First-principles data

Compound	Space group	System	Functional	Remark	Result
Ta2Y3N5O2	I4/mmm	external pressure of 15 GPa	GGA-PBEsol	doubtful: the gap is so narrow that the bands may be inverted	m_h* (harmonic average over directions) 0.122 m_e
C16H4F6P2Se2	P-1	-	r²SCAN+D3(BJ)	-	m_h* (harmonic average over directions) 2.341 m_e; Hill shear modulus 6.50 GPa; VRH Young's modulus 16.68 GPa; isotropic Poisson ratio (VRH) 0.283
GaNF	C2/m	-	optB86b-vdW	doubtful	m_h* (harmonic average over directions) 2.479 m_e
Mg3SrGe8O20	Pm	-	r2SCAN meta-GGA	doubtful	m_h* (harmonic average over directions) 3.285 m_e
Al4GaPAs4	R3m	[1-100], [11-20] shear strain component = +3.38%	r2SCAN meta-GGA	-	m_h* (harmonic average over directions) 0.257 m_e; E(ε) − E(0) 4.083 meV atom⁻¹; τ_shear 1.734 GPa
Zn4MgSSe4	R3m	(10-10)-plane biaxial strain: -0.75%	GGA-PBEsol	-	m_h* (harmonic average over directions) 0.321 m_e; E(ε) − E(0) 0.956 meV atom⁻¹; ⟨σ_∥⟩ (tension positive) -0.826 GPa
Ga2BiScO6	P-3	-	GGA-PBEsol	-	m_h* (harmonic average over directions) 2.358 m_e
Sn2BaO5	C2/m	-	GGA-PBEsol	-	m_h* (harmonic average over directions) 4.817 m_e
NbCsI5Cl	P1	-	GGA-PBEsol	doubtful	m_h* (harmonic average over directions) 0.624 m_e
wurtzite magnesium telluride	-	-	DFT-LDA	-	m_h* (harmonic average over directions) 0.437 m_e
Pb3Cl4Br2	P-3m1	-	DFT-LDA	doubtful	m_h* (harmonic average over directions) 2.081 m_e
C8H4Cl2N2	C2/c	at 2 GPa	r²SCAN+D3(BJ)	-	m_h* (harmonic average over directions) 1.490 m_e
Hf2SnBaO6	Fm-3m	-	MS1	-	m_h* (harmonic average over directions) 0.872 m_e
C4Cl3CoO4Ge	R3	external pressure of 0.5 GPa	HSE06+D3(BJ)	doubtful	m_h* (harmonic average over directions) 8.760 m_e
C4H12Br4FeAs	F-43m	at 2 GPa	rVV10	-	m_h* (harmonic average over directions) 0.843 m_e; maximum atom-resolved spin moment 3.641 Bohr magnetons
AgIn2PSe2	I-4m2	-	r2SCAN meta-GGA	-	m_h* (harmonic average over directions) 0.139 m_e
orthorhombic perovskite barium titanate	-	[001], [010] shear strain component = +3.6%	r2SCAN meta-GGA	doubtful	m_h* (harmonic average over directions) 1.262 m_e
MnMg2Se3	Imm2	external pressure of 2 GPa	GGA-PBEsol	doubtful	m_h* (harmonic average over directions) 0.447 m_e
Ga7P2As4Sb	R3m	-	r2SCAN meta-GGA	doubtful: the gap is so narrow that the bands may be inverted	m_h* (harmonic average over directions) 0.155 m_e
hexachlorobenzene (C6Cl6)	-	-	r²SCAN+D3(BJ)	-	m_h* (harmonic average over directions) 3.122 m_e
LaSH	P-6m2	external pressure of 3 GPa	PBEsol+D3(BJ)	-	m_h* (harmonic average over directions) 0.393 m_e
ZrS2 (zirconium disulfide)	-	ultrathin sheet	r2SCAN meta-GGA	-	m_h* (harmonic average over directions) 0.284 m_e
SrB2S4	R-3	(0001)-plane biaxial strain: +1%	r2SCAN meta-GGA	-	m_h* (harmonic average over directions) 1.829 m_e; E(ε) − E(0) 1.386 meV atom⁻¹; ⟨σ_∥⟩ (tension positive) 1.004 GPa
BI3 (boron triiodide)	P6_3/m	-	DFT-LDA	-	m_h* (harmonic average over directions) 1.194 m_e